First-principles data

[r2SCAN, quasi-harmonic to first order] TmRh3B2 (P6/mmm, no. 191): r2SCAN a-axis CTE at room temperature = 4.8 10⁻⁶/K, axial thermal expansivity along b at room temperature from r²SCAN = 4.8 10⁻⁶/K, coefficient of linear thermal expansion parallel to c at room temperature from DFT with the r2SCAN functional = 20.5 10⁻⁶/K